{"compound": "wurtzite GaN", "space_group": "P63mc", "system": "B on Ga's site next to Be on Ga's site, net spin 1 μB at charge 0 and 0 μB at charge -1", "method": "HISS", "remark": "the pair isn't bound at some charges; such barriers missed their lab check, and real ones can be far lower", "classical electron capture barrier at charge 0 from the configuration coordinate diagram [eV]": 1.27}
{"compound": "HfZrO₄", "space_group": "Pc", "system": "Hf-site Sr (SrHf), net spin 1 μB at charge +1 and 0 μB at charge 0", "method": "HSE06", "remark": "the same atoms are lower as another defect; such barriers missed their lab check, and real ones can be far lower", "classical electron capture barrier at charge +1 from the configuration coordinate diagram [eV]": 1.65}
{"compound": "monoclinic ZrO₂", "system": "Zr-site Ag (AgZr), net spin 0 μB at charge -1 and 1 μB at charge -2", "method": "HISS", "remark": "the host also self-traps holes; such barriers missed their lab check, and real ones can be far lower", "E_b,p (classical, CC diagram, q = -2 before capture) [eV]": 0.28, "nonradiative hole capture barrier in the Marcus approximation, charge state -2 before capture [eV]": 0.20}
{"compound": "beta-Ga₂O₃", "system": "O-site S (SO), on the O site with 3 Ga neighbours at a mean 1.91 Å, net spin 0 μB at charge +4 and 1 μB at charge +3, in a metastable form at charge +4", "method": "HISS", "remark": "it has rearranged away from the named sites; the same atoms are lower as another defect; a lower electronic state was found; one charge is never the lowest (negative U); one vibration describes it poorly; the host also self-traps holes; such barriers missed their lab check, and real ones can be far lower", "E_b,p (classical, CC diagram, q = +3 before capture) [eV]": 0.35}
{"compound": "argutite (GeO₂)", "system": "Ge-site Cu (CuGe), net spin 3 μB at charge 0 and 2 μB at charge -1", "method": "HISS", "remark": "the carrier changes its orbital on the way; from an extrapolated curve; such barriers missed their lab check, and real ones can be far lower", "E_b,p (classical, CC diagram, q = -1 before capture) [eV]": 0.02}
{"compound": "monoclinic HfO₂", "system": "Hf-site W adjacent to a vacancy on the O sublattice (WHf–VO), on the O site with 3 Hf neighbours at a mean 2.08 Å, net spin 2 μB at charge +2 and 1 μB at charge +1, in a metastable form at charge +2 and +1", "method": "DD-r2SCAN", "remark": "the host also self-traps holes; such barriers missed their lab check, and real ones can be far lower", "E_b,p (classical, CC diagram, q = +1 before capture) [eV]": 2.23, "nonradiative hole capture barrier in the Marcus approximation, charge state +1 before capture [eV]": 2.10}
{"compound": "Si", "system": "substitutional Ga atom adjacent to a substitutional Te atom (GaSi–TeSi), net spin 0 μB at charge +1 and 1 μB at charge 0", "method": "DD-r2SCAN", "remark": "depends on the cell's size; from an extrapolated curve; such barriers missed their lab check, and real ones can be far lower", "classical electron capture barrier at charge +1 from the configuration coordinate diagram [eV]": 0.13}
{"compound": "rutile SnO2", "space_group": "P42/mnm", "system": "Cu on Sn's site, net spin 2 μB at charge -1 and 1 μB at charge -2", "method": "HISS", "remark": "such barriers missed their lab check, and real ones can be far lower", "classical electron capture barrier at charge -1 from the configuration coordinate diagram [eV]": 0.05, "E_b (Marcus), electron capture, q = -1 [eV]": 0.06, "E_b,p (classical, CC diagram, q = -2 before capture) [eV]": 0.94, "nonradiative hole capture barrier in the Marcus approximation, charge state -2 before capture [eV]": 0.72}
{"compound": "GaAs", "system": "Ga-site Be adjacent to a vacancy on the As sublattice (BeGa–VAs), net spin 1 μB at charge -1 and 0 μB at charge -2", "method": "HSE06", "remark": "one charge is never the lowest (negative U); the pair isn't bound at some charges; one vibration describes it poorly; such barriers missed their lab check, and real ones can be far lower", "classical electron capture barrier at charge -1 from the configuration coordinate diagram [eV]": 0.05, "E_b (Marcus), electron capture, q = -1 [eV]": 0.02, "nonradiative hole capture barrier in the Marcus approximation, charge state -2 before capture [eV]": 0.24}
{"compound": "3C-SiC", "system": "Si-site Zn (ZnSi), net spin 1 μB at charge -1 and 0 μB at charge -2", "method": "HISS", "remark": "from an extrapolated curve; such barriers missed their lab check, and real ones can be far lower", "E_b,p (classical, CC diagram, q = -2 before capture) [eV]": 1.08}
{"compound": "tetragonal SrTiO₃", "system": "vacancy on the Ti sublattice (VTi), net spin 1 μB at charge -1 and 0 μB at charge -2, in a metastable form at charge -2", "method": "DD-r2SCAN", "remark": "one charge is never the lowest (negative U); depends on the cell's size; may include a distortion of the host itself; from an extrapolated curve; such barriers missed their lab check, and real ones can be far lower", "E_b,p (classical, CC diagram, q = -2 before capture) [eV]": 0.07}
{"compound": "alpha-quartz SiO2", "space_group": "P3221", "system": "B on Si's site next to P on Si's site, net spin 1 μB at charge -1 and 0 μB at charge -2, in a metastable form at charge -1", "method": "HISS", "remark": "one charge is never the lowest (negative U); the pair isn't bound at some charges; one vibration describes it poorly; such barriers missed their lab check, and real ones can be far lower", "classical electron capture barrier at charge -1 from the configuration coordinate diagram [eV]": 0.12, "E_b (Marcus), electron capture, q = -1 [eV]": 0.05, "nonradiative hole capture barrier in the Marcus approximation, charge state -2 before capture [eV]": 1.00}
{"compound": "cubic Sc2O3", "space_group": "Ia-3", "system": "N on O's site, net spin 1 μB at charge 0 and 0 μB at charge -1", "method": "r2SCAN", "remark": "such barriers missed their lab check, and real ones can be far lower", "classical electron capture barrier at charge 0 from the configuration coordinate diagram [eV]": 0.83, "E_b (Marcus), electron capture, q = 0 [eV]": 0.91, "nonradiative hole capture barrier in the Marcus approximation, charge state -1 before capture [eV]": 0.04}
{"compound": "MgO", "system": "Mg-site B (BMg), net spin 0 μB at charge +1 and 1 μB at charge 0", "method": "HSE06", "remark": "such barriers missed their lab check, and real ones can be far lower", "E_b,p (classical, CC diagram, q = 0 before capture) [eV]": 2.37}
{"compound": "h-BN", "system": "N-site O (ON), net spin 0 μB at charge +1 and 1 μB at charge 0", "method": "r2SCAN", "remark": "such barriers missed their lab check, and real ones can be far lower", "E_b,p (classical, CC diagram, q = 0 before capture) [eV]": 1.35}
{"compound": "wurtzite AlN", "space_group": "P63mc", "system": "Tc on Al's site, net spin 2 μB at charge +2 and 1 μB at charge +1", "method": "HSE06", "remark": "such barriers missed their lab check, and real ones can be far lower", "E_b,p (classical, CC diagram, q = +1 before capture) [eV]": 0.54, "nonradiative hole capture barrier in the Marcus approximation, charge state +1 before capture [eV]": 0.48}
{"compound": "zinc-blende GaP", "space_group": "F-43m", "system": "Pt on Ga's site, net spin 1 μB at charge -2 and 0 μB at charge -3", "method": "HISS", "remark": "such barriers missed their lab check, and real ones can be far lower", "classical electron capture barrier at charge -2 from the configuration coordinate diagram [eV]": 0.00, "E_b (Marcus), electron capture, q = -2 [eV]": 0.00}
{"compound": "Ge", "system": "substitutional As atom adjacent to a substitutional C atom (AsGe–CGe), net spin 0 μB at charge +1 and 1 μB at charge 0", "method": "DD-r2SCAN", "remark": "a lower electronic state was found; the pair isn't bound at some charges; one vibration describes it poorly; from an extrapolated curve; such barriers missed their lab check, and real ones can be far lower", "classical electron capture barrier at charge +1 from the configuration coordinate diagram [eV]": 0.00, "E_b (Marcus), electron capture, q = +1 [eV]": 0.00, "nonradiative hole capture barrier in the Marcus approximation, charge state 0 before capture [eV]": 0.03}
{"compound": "beta-Si₃N₄", "space_group": "P6₃/m", "system": "Si-site C adjacent to Si-site C (CSi–CSi), net spin 1 μB at charge -1 and 0 μB at charge -2, in a metastable form at charge -2", "method": "r2SCAN", "remark": "one charge is never the lowest (negative U); from an extrapolated curve; such barriers missed their lab check, and real ones can be far lower", "E_b,p (classical, CC diagram, q = -2 before capture) [eV]": 1.78}
{"compound": "InGaZnO4", "space_group": "P2/m", "system": "N on O's site next to Zn on Ga's site, with its cations ordered, on the O site with 2 Ga + 2 Zn neighbours at a mean 1.99 Å, net spin 2 μB at charge +2 and 1 μB at charge +1, in a metastable form at charge +2", "method": "HSE06", "remark": "one charge is never the lowest (negative U); such barriers missed their lab check, and real ones can be far lower", "classical electron capture barrier at charge +2 from the configuration coordinate diagram [eV]": 0.04, "E_b (Marcus), electron capture, q = +2 [eV]": 0.06, "E_b,p (classical, CC diagram, q = +1 before capture) [eV]": 0.00, "nonradiative hole capture barrier in the Marcus approximation, charge state +1 before capture [eV]": 0.01}
{"compound": "rutile TiO₂", "space_group": "P4₂/mnm", "system": "Ti-site Ru (RuTi), net spin 1 μB at charge -1 and 0 μB at charge -2", "method": "HSE06", "remark": "depends on the cell's size; such barriers missed their lab check, and real ones can be far lower", "classical electron capture barrier at charge -1 from the configuration coordinate diagram [eV]": 0.01, "E_b (Marcus), electron capture, q = -1 [eV]": 0.01}
{"compound": "ZnO", "system": "Zn-site Ga adjacent to a vacancy on the O sublattice (GaZn–VO), net spin 0 μB at charge +3 and 1 μB at charge +2, in a metastable form at charge +2", "method": "r2SCAN", "remark": "one charge is never the lowest (negative U); the pair isn't bound at some charges; from an extrapolated curve; such barriers missed their lab check, and real ones can be far lower", "classical electron capture barrier at charge +3 from the configuration coordinate diagram [eV]": 0.04, "E_b (Marcus), electron capture, q = +3 [eV]": 0.07, "nonradiative hole capture barrier in the Marcus approximation, charge state +2 before capture [eV]": 0.00}
{"compound": "α-Al₂O₃", "space_group": "R3̄c", "system": "Al-site C (CAl), net spin 1 μB at charge +2 and 0 μB at charge +1", "method": "DD-r2SCAN", "remark": "from an extrapolated curve; such barriers missed their lab check, and real ones can be far lower", "E_b,p (classical, CC diagram, q = +1 before capture) [eV]": 0.00}